Calculated properties

According to SOGGA, tetragonal W$_{4}$Mo$_{5}$(1 1 0) surface (No. 139) (6.7 Å thick film) has a density of states within about 0.2 eV of the Fermi energy of 0.899 states/eV per atom.